{"formula": "La6CuTe5", "sg": "C2/m", "xc": "r2SCAN+rVV10", "V/N [Å3/atom]": 32.9}
{"formula": "calcium cobalt platinum oxide (Ca₂CoPtO₆)", "sg": "P1̄, no. 2", "xc": "r2SCAN+U", "calcium 3d density of states at the Fermi energy per eV per calcium atom": 0.069, "cobalt 3d density of states at the Fermi energy per eV per cobalt atom": 0.14, "platinum 5d density of states at the Fermi energy per eV per platinum atom": 1.67, "oxygen 2p density of states at the Fermi energy per eV per oxygen atom": 0.51}